First-principles data

Within DFT-LDA, the (100) face of Sc₂Ni₂In (#127) (10.6 Å slab) is found to have a WF of 3.49 eV.